Simulation summary

We ran r²SCAN+U on Fe2O(SO4)2 (C2/m) and found that its formation energy per atom is -1.57 eV/atom.

When CaAs2P (P-1) is calculated with r²SCAN+rVV10, the modulus of rigidity (G) is 31 GPa and the Young's modulus of elasticity is 77 GPa.

When Ca2TiO4 (I4/mmm) is calculated with HSE, the calculated E_gap is 3.44 eV.

We ran r²SCAN on Ti2NbSi (Cmcm) and found that its theoretical density is 5.52 g/cc, its E_compound − E_competing phases is 26 meV atom⁻¹, its cohesion energy is 5.63 eV/atom and its N(EF) is 0.66 per eV per atom.

When the (13-41) surface of W7Mo (R-3m) is calculated with r²SCAN, the E_vac − EF is 4.27 eV.

We ran r²SCAN on MgTa2N3 (P6_3/mcm) and found that its modulus of rigidity (G) is 220 GPa and its Young's modulus of elasticity is 529 GPa.

When PbBiSe2Br (C2/m) is calculated with HSE, the average volume per atom is 32.5 Å3/atom.

When NaCu2TaSe4 (Ama2) is calculated with r²SCANh, the calculated E_gap is 2.41 eV.

We ran the RPA on the bulk modulus (on r²SCAN's orbitals) on Ag2CdSiTe3Se (Cm) and found that its B0 (RPA) is 45.9 GPa.

When Ni4O(PO4)2 (P2_1/c) is calculated with r²SCAN+U (remark: the magnetic order is undecided), the net spin moment is 0.27 μB/atom.

When Gd3Te4(1 0 0) (I4/mmm) is calculated with r²SCAN+rVV10, the surface energy γ is 0.51 J/m2.

When Au5Tl(11-20) (P6/mmm) is calculated with r²SCAN, the surface energy γ is 0.68 J/m2.

When Li2B12H12 (Fm-3) is calculated with r²SCAN (remark: the crystal is unstable), the reaction energy for H2 evolution is 0.87 eV per molecule.

When SrMn4O8 (C2/m) is calculated with r²SCAN+U (remark: the magnetic order is undecided), the net spin moment is 1.08 μB/atom.

When Ti5TaN6 (P63/mmc) (double counting: following, bands: r2scan, kelvin: 600) is calculated with r²SCAN+DMFT at 600 K, the relative DMFT spectral weight of the magnetic ions at the poorer gap edge (taken as 0 for no gap or a gap set by a wide band) is 0.00 %.

When Ti2GaC MAX phase (P63/mmc) is calculated with r²SCAN, the formation energy per atom is -0.85 eV/atom.

We ran derived from r²SCAN and from the RPA on formation and cohesion (on r²SCAN's orbitals) on Sr2Pt7Al12 (P-6) and found that its formation energy difference (RPA − DFT) is 0.038 eV/atom.

We ran r²SCAN on GdTe2 (P4/nmm) and found that its compression modulus is 61 GPa.

We ran r²SCAN on SrTeO4 (Pbcn) and found that its high-frequency dielectric constant ε∞ (r2SCAN) is 3.11.

We ran r²SCAN on SrCa3Pt (Cmmm) and found that its calculated E_gap is 0.00 eV.

When ZnVAs2S6 (C2) is calculated with spin-polarised G₀W₀@HSE06, the HSE06+G0W0 offset of the lowest empty d level above the conduction band minimum is 2.74 eV.

When GdUSe4 (Imm2) is calculated with r²SCAN (remark: the magnetic order is undecided), the largest atom-resolved magnetic moment is 7.00 Bohr magnetons, the magnetization is 0.71 T and the modulus of the electron spin polarization P(EF) is 85 %.

When Na2ZrTeO6 (P2_1/c) is calculated with r²SCAN+rVV10, the modulus of rigidity (G) is 97 GPa and the Young's modulus of elasticity is 233 GPa.

We ran r²SCAN+rVV10 on CuPS3 (P4_2/mnm) and found that its compression modulus is 34 GPa.

We ran r²SCAN on half-Heusler LiMgSb (F-43m) and found that its net spin moment is 0.00 μB/atom.

When Ca3LaCr2Ti2O12 (Pm) is calculated with HSE, the calculated smallest direct gap is 0.64 eV.

We ran an independent-particle absorption spectrum (r²SCAN+U, shifted to HSE06's gap) on Li3Zn3Ti6O16 (P2_1) (gap: HSE06, wavelength: 589, thickness: 500) and found that its calculated energy of the absorption threshold above the fundamental gap is 0.20 eV, its optical constant n at 589 nm is 2.00 and its Δn at 589 nm is 0.324.

We ran r²SCAN on FeSbTe (P2_1/c) (spin-restricted) and found that its calculated E_gap is 0.70 eV.

When K2LiMnH6 (P-3m1) is calculated with r²SCAN (remark: the magnetic order is undecided), the largest atom-resolved magnetic moment is 1.56 Bohr magnetons, the magnetization is 0.17 T and the ferromagnetic stabilization energy relative to the lowest competing magnetic order is 0.0 meV per magnetic atom.

When Zr2Co5AlB2 (P4/mbm) (double counting: fixed, bands: r2scan, kelvin: 600) is calculated with r²SCAN+DMFT at 600 K with a fixed double counting, paramagnetic, the DMFT spectral gap in the paramagnetic state is 0.0 eV, the m*/m_band (DMFT) is 1.30, the DMFT Sommerfeld coefficient Cel/T per formula unit is 15.8 mJ/(mol K²), the long-time local moment from DMFT is 0.14 Bohr magnetons and the instantaneous on-site magnetic moment m_inst (DMFT) is 1.397 Bohr magnetons.

When ErCr4Al8 (I4/mmm) is calculated with GGA-PBEsol (remark: 4f moments left out), the largest atom-resolved magnetic moment is 1.55 Bohr magnetons, the magnetization is 0.00 T, the modulus of the electron spin polarization P(EF) is 0.00 % and the ferromagnetic stabilization energy relative to the lowest competing magnetic order is -20 meV per magnetic atom.

We ran the RPA on formation and cohesion (on r²SCAN's orbitals) on SrAu2SnS4 (I222) and found that its E_coh (RPA) is 3.58 eV/atom.